Simulation summary

Task: estimate the r2SCAN result for Pb4AsSbBr2 (space group P2/m).
Answer: min. optical phonon freq. at Γ (imag. as negative) 25.20 cm⁻¹

Q: What does PBEsol give for KLuO₂ (space group P6₃/mmc) (lattice fixed to that of KYO₂)?
A: The εs is 16.2.

Q: What does PET-OMat-S (machine-learned potential) give for La₃CoAl₃Si₂ (space group P-62m)?
A: The min. optical phonon freq. at Γ (imag. as negative) is 99.38 cm⁻¹.

Task: estimate the AM05 result for Ti₂Ni₃Al (space group P4/mmm).
Answer: electronic DOS in a window of about ±0.2 eV centered on the Fermi energy 1.085 states/eV per atom